Computed values

Q: What does PBE0-D3(BJ)//ωB97X-D3(BJ) give for gaseous BaI (name: barium monoiodide) (remark: not checked against measurements; the ion may have a lower form; the neutral has a lower form)?
A: The adiabatic ionization energy is 5.03 eV.

Task: estimate the r2SCAN-D4//ωB97X-D3(BJ) result for gaseous CHCl3 (name: trichloromethane).
Answer: adiabatic ionization energy 10.80 eV

Q: What does ωB97M-V//ωB97X-D3(BJ) give for gaseous GaI3 (name: gallium triiodide) (remark: not checked against measurements)?
A: The adiabatic ionization energy is 9.34 eV and the adiabatic electron affinity is 2.18 eV.

Task: estimate the ωB97M-V//ωB97X-D3(BJ) result for gaseous In(SMe) (name: (methanethiolato)indium) (remark: not checked against measurements).
Answer: adiabatic ionization energy 7.86 eV

Task: estimate the ωB97M-V//ωB97X-D3(BJ) result for gaseous W(PF3)2 (name: bis(trifluorophosphine)tungsten) (remark: not checked against measurements; a ground state's spin is unsure).
Answer: adiabatic ionization energy 7.01 eV

Task: estimate the ωB97M-V//ωB97X-D3(BJ) result for gaseous RuO2H (name: hydridodioxoruthenium) (remark: not checked against measurements; unsure, as CCSD(T) disagrees).
Answer: adiabatic ionization energy (the cation is rearranged) 8.67 eV

Task: estimate the B2GP-PLYP-D3(BJ)//ωB97X-D3(BJ) result for gaseous WOCl4(AsH3) (name: (arsine)tetrachlorooxotungsten) (remark: not checked against measurements; DFT may falsely share the charge between the ion's pieces).
Answer: adiabatic ionization energy (the cation is in loosely held pieces) 9.28 eV

Task: estimate the r2SCAN-D4//ωB97X-D3(BJ) result for gaseous PCl2(NEtMe) (name: dichloro(ethylmethylamino)phosphine) (remark: not checked against measurements; the ion is at best metastable).
Answer: adiabatic ionization energy 8.21 eV

Q: What does r2SCAN-D4//ωB97X-D3(BJ) give for gaseous PMe2(iPr) (name: isopropyldimethylphosphine) (remark: not checked against measurements)?
A: The adiabatic ionization energy is 7.35 eV.

Task: estimate the CCSD(T)//ωB97X-D3(BJ) result for gaseous PtO3 (name: platinum trioxide).
Answer: adiabatic ionization energy 11.12 eV

Task: estimate the ωB97M-V//ωB97X-D3(BJ) result for gaseous MoCl4(NHMe2) (name: tetrachloro(dimethylamine)molybdenum) (remark: not checked against measurements).
Answer: adiabatic ionization energy 8.36 eV

Q: What does B2GP-PLYP-D3(BJ)//ωB97X-D3(BJ) give for gaseous ZrClI (name: chloroiodozirconium) (remark: not checked against measurements)?
A: The adiabatic ionization energy is 7.07 eV.

Task: estimate the PBE0-D3(BJ)//ωB97X-D3(BJ) result for gaseous CrF5 (name: chromium pentafluoride) (remark: not checked against measurements; a ground state's spin is unsure).
Answer: adiabatic ionization energy (the cation is in loosely held pieces) 13.03 eV

Task: estimate the r2SCAN-D4//ωB97X-D3(BJ) result for gaseous SiBr3I (name: tribromoiodosilane).
Answer: adiabatic ionization energy 9.48 eV

Task: estimate the ωB97M-V//ωB97X-D3(BJ) result for gaseous GaCl2(NHtBu) (name: (tert-butylamido)dichlorogallium) (remark: not checked against measurements; the ion is at best metastable).
Answer: adiabatic ionization energy 8.65 eV

Q: What does CCSD(T)//ωB97X-D3(BJ) give for gaseous ScCl (name: scandium monochloride) (remark: not checked against measurements; a ground state's spin is unsure)?
A: The adiabatic ionization energy is 6.68 eV, the vertical electron affinity is 1.03 eV and the adiabatic electron affinity is 1.16 eV.

Task: estimate the B2GP-PLYP-D3(BJ)//ωB97X-D3(BJ) result for gaseous MoO2 (name: molybdenum dioxide) (remark: this method's mean absolute error is over its lab check's limit; spin-contaminated).
Answer: adiabatic ionization energy 8.60 eV

Q: What does ωB97M-V//ωB97X-D3(BJ) give for gaseous Cr(acac)3 (name: tris(acetylacetonato)chromium) (remark: not checked against measurements; a ground state's spin is unsure; spin-contaminated)?
A: The adiabatic ionization energy is 7.51 eV.

Task: estimate the ωB97M-V//ωB97X-D3(BJ) result for gaseous SI (name: sulfur monoiodide).
Answer: adiabatic ionization energy 9.06 eV

Q: What does B2GP-PLYP-D3(BJ)//ωB97X-D3(BJ) give for gaseous BiH2 (name: bismuth dihydride)?
A: The adiabatic ionization energy is 8.15 eV.

Q: What does ωB97M-V//ωB97X-D3(BJ) give for gaseous CH3PO2OH (remark: not checked against measurements)?
A: The adiabatic ionization energy (the cation is rearranged) is 7.72 eV.

Q: What does r2SCAN-D4//ωB97X-D3(BJ) give for gaseous SiBr4 (name: silicon tetrabromide)?
A: The adiabatic ionization energy is 10.10 eV.

Q: What does ωB97M-V//ωB97X-D3(BJ) give for gaseous GaH(OSiMe3) (name: hydrido(trimethylsiloxo)gallium) (remark: not checked against measurements)?
A: The adiabatic ionization energy (the cation is rearranged) is 6.77 eV.

Q: What does CCSD(T)//ωB97X-D3(BJ) give for gaseous Hf(OMe) (name: methoxohafnium) (remark: not checked against measurements; spin-contaminated)?
A: The adiabatic ionization energy is 6.15 eV.